DFT results

DFT-LDA predicts that BiMg6SbN in F-43m (remark: doubtful: it includes the strain energy of another functional's geometry) has an energy of mixing ΔE_mix (reference states: Mg6Bi2N and Mg6Sb2N, both in space group Fm-3m) of 2.716 meV per atom.